Crystal & Symmetry & Case & Method & eQV_zz/h at the ¹⁷O nucleus [MHz] & Spin-up minus spin-down electron count in the atom's Voronoi cell [electrons] \\
\hline
alpha-aluminium oxide & No. 167 & fluorine–zirconium complex (F$_\text{O}$–Zr$_\text{Al}$), charge +1, spin 1/2, about C1 symmetry, nucleus: O with 3 Al at 1.84 to 1.95 Å and 1 Zr at 2.08 Å, 2.08 Å from the atom with the most spin & r²SCAN on HSE06 geometries & -2.39 & 0.048 \\